compound & symmetry & method & excess of the RPA's formation energy over the functional's [eV per atom] \\
\hline
NiAs-type NiTe & P6₃/mmc & derived from our DFT code (r2SCAN) and from the RPA on formation and cohesion (on r2SCAN's orbitals) & -0.04 \\
iron selenide (FeSe₂) & I4̄2d & derived from our DFT code (r2SCAN) and from the RPA on formation and cohesion (on r2SCAN's orbitals) & 0.08 \\
scandium tantalum nitride (Sc₂TaN₃) & P6₃/mmc & derived from VASP (r2SCAN) and from the RPA on formation and cohesion (on r2SCAN's orbitals) & 0.10 \\
α-Al₂S₃ & P6₁ & derived from our DFT code (r2SCAN) and from the RPA on formation and cohesion (on r2SCAN's orbitals) & -0.10 \\
FeTiTe & F-43m & derived from our DFT code (r2SCAN) and from the RPA on formation and cohesion (on r2SCAN's orbitals) & -0.11 \\
zinc-blende CuCl & F-43m & derived from our DFT code (r2SCAN) and from the RPA on formation and cohesion (on r2SCAN's orbitals) & -0.08 \\
La₂SbSe & R3̄m & derived from ABINIT (r2SCAN) and from the RPA on formation and cohesion (on r2SCAN's orbitals) & 0.14 \\
TiTa₂VCr₅ intermetallic & P3̄m1 & derived from our DFT code (r2SCAN) and from the RPA on formation and cohesion (on r2SCAN's orbitals) & -0.14 \\
PbHfF6 & Cmme & derived from our DFT code (r2SCAN) and from the RPA on formation and cohesion (on r2SCAN's orbitals) & 0.13 \\
tetragonal Cu₂S & - & derived from VASP (r2SCAN) and from the RPA on formation and cohesion (on r2SCAN's orbitals) & -0.04 \\
cubic InAs & F4̄3m & derived from ABINIT (r2SCAN) and from the RPA on formation and cohesion (on r2SCAN's orbitals) & 0.08 \\
indium selenide (InSe) & I4/mmm & derived from our DFT code (r2SCAN) and from the RPA on formation and cohesion (on r2SCAN's orbitals) & 0.04 \\
Cu3Au-type HfPt₃ & - & derived from our DFT code (r2SCAN) and from the RPA on formation and cohesion (on r2SCAN's orbitals) & 0.02 \\
zinc-blende ZnS & F-43m & derived from our DFT code (r2SCAN) and from the RPA on formation and cohesion (on r2SCAN's orbitals) & -0.05 \\
strontium manganese fluoride (SrMnF₆) & R3̄ & derived from our DFT code (r2SCAN) and from the RPA on formation and cohesion (on r2SCAN's orbitals) & 0.22 \\